transition-state theory on RPBE predicts that a single Nb adatom at an A step (with a square microfacet) of Ni(111) (remark: the same calculation in r2SCAN+rVV10 missed its lab check on barriers; the adatom is metastable, as it's lower once it enters or rearranges the surface; the prefactor is assumed, and may be tenfold off; only a scale, as the barrier is under 3 kT) has a rate constant k(25 °C) per path for descent of the step by the exchange mechanism of 2.4e+12 s⁻¹, a rate constant k(100 °C) per path for descent of the step by the exchange mechanism of 2.5e+12 s⁻¹, a rate constant k(250 °C) per path for descent of the step by the exchange mechanism of 2.6e+12 s⁻¹ and a rate constant k(400 °C) per path for descent of the step by the exchange mechanism of 2.7e+12 s⁻¹.

DD-PBE0 on HSE06 geometries gives Si-site Mg complexed with C-site S in 4H-silicon carbide in P6_3mc (4H polytype, charge +1, spin 1/2, on the quasi-cubic site of C and the quasi-cubic site of Si, about C1 symmetry, nucleus: S with 3 Si at 2.16 to 2.17 Å and 1 Mg at 2.36 Å, part of the defect, 3.29 Å from the atom with the most spin) (remark: the isotropic part lacks core polarization) a ³³S hfcc a_iso of -3.55 MHz and a ³³S anisotropic hf interaction constant b (A_parallel = a_iso + 2b) of 0.52 MHz.

DFT-r2SCAN gives indium arsenide (InAs) in F-43m (in uniaxial strain normal to (100), lateral lattice held) a minimum phonon frequency over q-points commensurate with a small supercell at a tensile strain of 30% (excluding acoustic modes at Γ, imaginary given as negative) of 1.23 THz.

binary-encounter-Bethe (BEB) theory on G0W0 levels//ωB97X-D3(BJ) predicts that gaseous ZnEt2(NH3) (name: amminediethylzinc) (remark: not checked against measurements) has a total electron-impact ionization cross section at 70 eV of 19.2 Å², a total electron-impact ionization cross section at 100 eV of 18.8 Å², a total electron-impact ionization cross section at 200 eV of 15.4 Å², a total electron-impact ionization cross section at 500 eV of 9.46 Å² and a total electron-impact ionization cross section at 1000 eV of 5.89 Å².

DFT-r2SCAN gives Pd_Al at the (211) twin boundary in θ-CuAl2 (substituting on the most compressed Al site, one solute atom per 0.74 nm²) (remark: not checked against measurements) a segregation energy E_seg (zero: solute substituting in bulk CuAl2, negative: bound) of -0.59 eV.

DFT-r2SCAN gives a Ga atom (bonded to 4 O; 3.10 Å from the defect) at interstitial H (charge -1; as H on metal; nearest metals Ga at 1.6 Å, Ga at 2.0 Å, Ga at 2.5 Å, Ga at 3.1 Å and Zn at 3.4 Å) in amorphous gallium-zinc oxide (2:1 Ga:Zn) (remark: such values missed their lab check; a learned potential made the glass; usually not the lowest form at this charge) a C_Q(⁷¹Ga) of -13.1 MHz and an asymmetry parameter of the nuclear quadrupole interaction of 0.11.

r2SCAN+rVV10 predicts that held-flat layered hexagonal AlN with 6.25% O substituting on the anion sublattice and 2.08% charge-compensating vacancies on the cation sublattice (clamped to the wurtzite phase's (0001) plane at +3% biaxial strain, Al47N45O3 cell) has an effective coordination number of aluminum of 4.2, a d_mean(Al), bond length of 1.892 Å, an effective coordination number of nitrogen of 4.2, a d_mean(N), bond length of 1.894 Å, an effective coordination number of oxygen of 3.0 and a d_mean(O), bond length of 1.849 Å.

PBEsol ΔSCF on r2SCAN geometries gives S on O's site next to interstitial Li in monoclinic HfO2 in P21/c (charge +1, on the O site with 3 Hf at 2.04 to 2.14 Å, atom: S with 5 Hf at 2.37 to 3.27 Å, 7 O at 2.66 to 2.98 Å and 1 Li at 2.68 Å, part of the defect) (remark: such values missed their lab check, which had only other elements) a S 2p binding energy minus that of sulfur substituting for oxygen in charge state 0 of 0.25 eV.